non-crystalline GeSe, reaction Ge-Se + HF → Ge-F + H-Se of one molecule with one Ge-Se bond, for a single 2.37 Å bond selected for its low transition-state energy, attacked Ge coordinated by 2 Se and 2 Ge, leaving Se by 2 Ge, Ge–Se–Ge angle 113° | r²SCAN+rVV10 (remark: a learned potential made the glass) | zero-point vibrational energy correction for the pre-reactive complex with respect to the separated molecule and glass 0.04 eV